Ta3NiPt (space group Fmm2, #42); OFR2 (remark: doubtful: it includes the strain energy of another functional's geometry); energy of mixing ΔE_mix (reference states: Ta3Ni2 and Ta3Pt2, both in space group I4/mmm) -11.42 meV per atom